InAl2As2Sb in Cm
functional: vdW-DF2
formation energy: -0.4 eV/atom

rhombohedral Cd$_{2}$Sn$_{2}$S$_{3}$Se in R3m
functional: optB88-vdW
formation energy: -0.6 eV/atom

cubic Cs$_{4}$I$_{3}$F in Pm$\bar{3}$m
functional: DFT (LDA)
formation energy: -2.1 eV/atom

tetragonal CaSn$_{4}$ in I4/mmm
functional: MS1
formation energy: -0.2 eV/atom

trigonal BaCo$_{2}$O$_{6}$ in P$\bar{3}$1m
functional: DFT-r2SCAN
formation energy: -1.4 eV/atom

orthorhombic RuPdCuGa in Pmmm
functional: PET-OMAD-S (machine-learned potential)
formation energy: -0.2 eV/atom

tetragonal MnNi$_{2}$Al$_{3}$ in P4/mmm
functional: DFT-HSE06
remark: doubtful
formation energy: -0.5 eV/atom

rhombohedral AcInSe$_{2}$ in R$\bar{3}$m
functional: PET-OMat-S (machine-learned potential)
formation energy: -1.3 eV/atom